Computed values

Sn2SiGeO8 [I-4m2] by r2SCAN meta-GGA -> volume 11.0 Å³ per atom